First-principles data

| Compound | Space group | Case | Functional | Remark | Result | lab value |
|---|---|---|---|---|---|---|
| tetragonal Ta2Mn3Al | P4/mmm | (110) plane strained biaxially by -3.6%, remaining dimensions unchanged | PBEsol | - | net magnetic moment μ 0.25 μ_B/atom | - |
| K4ThO4 | C2/m | - | PBEsol | - | V/N 20.6 Å³/atom | - |
| Ir4Cd3Si | I4/mmm | - | PET-MAD-S 1.6 (machine-learned potential) | - | V/N 15.6 Å³/atom | - |
| Ca2OsBiO6 | R-3 | -3% biaxial strain in the (0001) plane | HSE06 | doubtful: two programs disagree under PBEsol | unit-cell edge length c 14.35 Å; crystal density 7.152 g/cm^3; shortest O–X distance (X in the first shell) 1.960 Å; first-shell O bond distance (max.) 1.960 Å; (0001) out-of-plane strain 3.130 % | - |
| triclinic GaAlBAs2P | P1 | ordered, space group P1, 56% unlike pairs | r2SCAN | - | hole effective mass (harmonic mean over directions) 0.237 m_e; energy per atom referenced to the C2 atomic arrangement -0.380 meV per atom | - |
| Cs3ScF6 | Fm-3m | on the lattice of Cs3TbF6 | mTASK | doubtful | hole effective mass (harmonic mean over directions) 5.202 m_e | - |
| monoclinic ordered BeSnP1.5As0.5 | C2 | - | DD-PBE0 | - | calculated minimum vertical band gap 1.500 eV | - |
| orthorhombic Mn3PtPdNi7 | Pmmm | - | PBEsol+SOC | - | DOS within ~0.4 eV of E_F 1.113 states/eV per atom; maximum local spin moment 3.278 μB; largest magnitude of the atomic orbital moment μ_L 0.029 μB | - |
| Pt6FeIr | P-3m1 | - | MACE-MPA-0 (machine-learned potential) | - | V/N 15.2 Å³/atom | - |
| tetragonal CsRb2MnO4 | I-42m | - | HSE06 | - | maximum local spin moment 1.660 μB | - |
| trigonal Ti2SnPtS8 | P3m1 | - | HLE16 | - | hole effective mass (harmonic mean over directions) 2.035 m_e | - |
| tetragonal LaNiCoSn2 | P4/nmm | - | r2SCAN | - | net magnetic moment μ 0.20 μ_B/atom | - |
| monoclinic ordered GeSe0.25Te0.75 | Pm | - | r2SCAN | - | hole effective mass (harmonic mean over directions) 0.132 m_e | - |
| monoclinic ordered Zn0.5Cd0.5GePAs | C2 | - | HSE06 | - | V/N 22.6 Å³/atom | - |
| tetragonal Al4P3Bi | I-42m | - | PET-OMAD-S (machine-learned potential) | - | G_Hill 35.10 GPa; isotropic Young's modulus in the Voigt–Reuss–Hill (VRH) scheme 90.10 GPa; elastic constant C11 101.3 GPa; elastic constant C12 53.11 GPa; elastic constant C13 53.86 GPa; elastic constant C33 99.63 GPa | - |
| hexagonal NbRu3 | P6_3/mmc | - | HISS+SOC | - | calculated bandgap 0.00 eV | NbRu3 (phase not stated): band gap 0 eV (a metal, no gap) |
| monoclinic ordered Al0.5Ga0.5S | Cm | - | HSE06+D3 | - | V/N 22.1 Å³/atom | - |
| Nb3Fe8Zn | P3m1 | - | SCAN+rVV10 | not the ground state | calculated bandgap 0.00 eV | - |
| tetragonal LuScSi | I4/mmm | - | MACE-MPA-0 (machine-learned potential) | - | G_Hill 48.62 GPa; isotropic Young's modulus in the Voigt–Reuss–Hill (VRH) scheme 119.8 GPa; elastic constant C11 121.0 GPa; elastic constant C12 59.18 GPa; elastic constant C13 35.97 GPa; elastic constant C33 166.6 GPa | - |
| hexagonal MnSiN2 | P6_3/mmc | - | r2SCAN | not the ground state | ΔE_f -0.31 eV per atom | - |
| trigonal MgGeF6 | P-31c | cell parameters taken from MgTiF6 | r2SCAN | - | median of the energy distribution of optical transitions 15.86 eV | - |
| trigonal TiP2O6F2 | P-3 | P = 1.5 GPa | HSE06+D3 | - | V/N 12.4 Å³/atom | - |
| BiSbTe | Pnma | - | PBEsol | without LO-TO splitting | top zone-centre optical mode 161 cm-1 | - |
| orthorhombic Zr3Se | Cmcm | - | HSE06 | without LO-TO splitting | top zone-centre optical mode 237 cm-1 | - |
| Sc4GaN5 | I-4m2 | - | PET-OMAD-S+D3(BJ) (machine-learned potential) | - | elastic constant C44 58.68 GPa; Poisson's ratio (Hill) 0.370; v_L (polycrystal) 7.289 km/s; transverse wave speed c_T in a polycrystalline solid 3.316 km/s; Debye temperature from elastic constants 469.6 K | - |
| cubic CaGeBr6 | Fm-3m | cell parameters taken from SrGeBr6 | evGW0@r²SCAN | - | calculated bandgap 2.32 eV | - |
| monoclinic Sn2CdTe3 | C2/c | - | PBEsol | - | V/N 29.4 Å³/atom | - |
| V2SnO6 | P-31m | spins ferromagnetic | PBEsol | - | ΔE_f -2.16 eV per atom | - |
| WOBr3 | C2/m | - | r²SCAN+rVV10 | - | ΔE_f -1.21 eV per atom | WOBr3 (phase not stated): formation enthalpy -527 kJ/mol (single crystal) |
| tetragonal Mg4Pd3In | P4/mmm | - | rSCAN | doubtful: it includes the strain energy of another functional's geometry | ΔE_f -0.58 eV per atom | - |
| tetragonal V2WAl | P4_2/mmc | - | PBEsol | - | reflectance R at λ = 589 nm 54.60 %; refractive index at 589 nm 3.648; extinction coefficient at 589 nm 3.246; refractive index at 193 nm 1.214; extinction coefficient at 193 nm 2.018 | - |
| orthorhombic Na2SiSe3 | Cmc2_1 | - | r2SCAN | doubtful | effective mass of electrons 0.76 m_e | - |